Calculated properties

gas-phase adduct of Ta(NH2)2I3 with NH3 preceding protonolysis to Ta(NH2)3I2 and HI, singlet / ωB97X-D3(BJ) / r_H–I (bond formed during the reaction): 3.02 angstrom / H–I Mayer BO (bond made in the reaction): 0.00
gas-phase abstraction Mo((CH3)3CN)2(N(CH3)2)2 + CH3 → Mo(CH3C(CH2)(CH3)N)((CH3)3CN)(N(CH3)2)2 + CH4 / ωB97X-D3(BJ) (remark: a species has a lower, rearranged form) / S(products) − S(reactants) at 298 K and 1 bar: 4.9 J/(mol K) / zero-point energy correction to the reaction enthalpy: 1.4 kJ mol⁻¹